{"compound": "Pt substituting for W in amorphous WN", "system": "averaged over sites", "method": "RPBE on r²SCAN geometries", "remark": "not checked against measurements; a learned potential made the glass; some hops differ from the host atom's; some hops don't start from their lowest state; only 2 sites gave a value; sites were chosen for an easy hop of the host's atom", "binding energy to a neighboring W vacancy (positive = attractive) [eV]": -0.76}
{"compound": "Pt on W's site in amorphous Ta40W35Si25", "system": "mean over sites", "method": "RPBE on r²SCAN geometries", "remark": "not checked against measurements; a learned potential made the glass; only 1 site gave a value; sites were chosen for an easy hop of the host's atom", "binding energy to a neighboring W vacancy (positive = attractive) [eV]": 0.28, "ΔE‡ for the hop into a neighboring W vacancy [eV]": 2.29, "relative activation energy for vacancy hopping vs W (barrier difference less binding) [eV]": -0.57}
{"compound": "La substituting for W in amorphous W50Si20N30", "system": "averaged over sites", "method": "DFT (r2SCAN)", "remark": "not checked against measurements; a learned potential made the glass; the glass settled further at some sites; some hops differ from the host atom's; sites were chosen for an easy hop of the host's atom", "binding energy to a neighboring W vacancy (positive = attractive) [eV]": 2.01}
{"compound": "Mg substituting for W in amorphous Ru46W28N26", "system": "averaged over sites", "method": "PBEsol on r²SCAN geometries", "remark": "not checked against measurements; a learned potential made the glass; only 2 sites gave a value; sites were chosen for an easy hop of the host's atom", "binding energy to a neighboring W vacancy (positive = attractive) [eV]": -0.26, "ΔE‡ for the hop into a neighboring W vacancy [eV]": 0.25, "relative activation energy for vacancy hopping vs W (barrier difference less binding) [eV]": -0.78}
{"compound": "Sn on W's site in amorphous W2C", "system": "mean over sites", "method": "DFT (r2SCAN)", "remark": "not checked against measurements; a learned potential made the glass; only 1 site gave a value; sites were chosen for an easy hop of the host's atom", "binding energy to a neighboring W vacancy (positive = attractive) [eV]": -0.64}
{"compound": "Sn substituting for W in amorphous WSi2", "system": "averaged over sites", "method": "DFT (r2SCAN)", "remark": "not checked against measurements; a learned potential made the glass; some hops differ from the host atom's; only 2 sites gave a value; sites were chosen for an easy hop of the host's atom", "binding energy to a neighboring W vacancy (positive = attractive) [eV]": 0.70, "relative activation energy for vacancy hopping vs W (barrier difference less binding) [eV]": -1.87}